Computed values

compound	symmetry	system	theory	remark	substitution energy E$_{sub}$ [eV]
SnPSe3	Pc	Ge substituting for P (site 1 of 2), 1 in 8	DFT (r2SCAN)	doubtful: this method may have relaxed the cell to another structure than the given one	0.62
SrNbIr	P4/nmm	Zr$_{\mathrm{Nb}}$, substitution level 1/8	OFR2	doubtful: it includes the strain energy of another functional's geometry	-0.62
ZrTaIr2Si2	P21/m	Ge substituting for Si (9-fold site), 1 in 8	PET-OMAD-S (machine-learned potential)	-	0.85
Y$_4$Ag$_3$Zn	P4/mmm	Sn$_{\mathrm{Zn}}$, substitution level 1/4	hybrid DFT (HSE06)	doubtful	-0.83
Ta2O5	Cmmm	In substituting for Ta, 1 in 12	DFT (r2SCAN)	-	8.99
La3Au2Ag3	P31m	Pd substituting for Au, 1 in 6	hybrid DFT (HSE06)	doubtful: it includes the strain energy of another functional's geometry	-0.35
Cu$_3$SbSe$_4$	Pmn2$_1$	Bi$_{\mathrm{Se}}$ (site 1 of 3), substitution level 1/16	hybrid DFT (HSE06)	doubtful: it includes the strain energy of another functional's geometry	2.02
CaPdIn	P31m	Li$_{\mathrm{Pd}}$ (next to 3 Ca and 6 In), substitution level 1/9	DFT (r2SCAN)	-	1.25
ilmenite-type MgGeO$_3$	-	Lu$_{\mathrm{Mg}}$, substitution level 1/8	DFT-PBEsol	-	0.60
Bi3Sb3Se2Te7	P3m1	Br substituting for Te (site 7 of 7), 1 in 21	vdW-DF2	doubtful: it includes the strain energy of another functional's geometry	-1.13
CuInTe2	I-42d	Ni substituting for Cu, 1 in 10	SOGGA11	doubtful: it includes the strain energy of another functional's geometry	0.38
Ag3PS4	Pmn21	Nb substituting for Ag (site 1 of 2), 1 in 12	rev-vdW-DF2	doubtful: it includes the strain energy of another functional's geometry	0.01
Ge$_3$Zr$_2$TiO$_9$	P3	Sn$_{\mathrm{Ge}}$ (site 2 of 3), substitution level 1/9	hybrid DFT (HSE06)	-	-0.28
Sc$_3$MnS$_6$	R3	La$_{\mathrm{Sc}}$ (site 1 of 3), substitution level 1/9	hybrid DFT (HSE06)	-	-0.39
rhombohedral BiFeO3	R3c	Y substituting for Bi, 1 in 8	MS-PBEl	doubtful: it includes the strain energy of another functional's geometry	-6.15
Ta$_3$Nb$_4$	I4/mmm	Mo$_{\mathrm{Ta}}$ (site 1 of 2), substitution level 1/15	hybrid DFT (HSE06)	-	-0.33
Rb2PdSe2	Immm	Ba substituting for Rb, 1 in 16	AM05	doubtful: it includes the strain energy of another functional's geometry	-1.14
ordered PbSe$_{0.5}$Te$_{0.5}$	Pm	Sb$_{\mathrm{Te}}$ (site 3 of 3), substitution level 1/6	SOGGA	-	1.07
ordered Mg$_{0.5}$Zn$_{0.5}$Ga$_3$	P4/mmm	Sn$_{\mathrm{Ga}}$ (next to 8 Ga, 2 Mg and 2 Zn), substitution level 1/24	PET-OMAD-S (machine-learned potential)	-	0.13
B1 ScN	-	Li$_{\mathrm{Sc}}$, substitution level 1/16	DFT (r2SCAN)	-	6.20
Al$_5$N$_4$As	Cm	Si$_{\mathrm{Al}}$ (next to 4 N), substitution level 1/15	r2SCAN+SOC	doubtful: it includes the strain energy of another functional's geometry	1.78
Ba5Ga5Si	P-6m2	Ge substituting for Si, 1 in 4	DFT-PBEsol	-	-0.54
Hf5Pd3	P4/mmm	Ni substituting for Pd (site 1 of 2), 1 in 12	DFT-PBEsol	-	0.70
AlB$_2$N$_3$	Pm	S$_{\mathrm{N}}$ (site 4 of 6), substitution level 1/36	DFT-PBEsol	doubtful: the cell isn't fully relaxed	4.15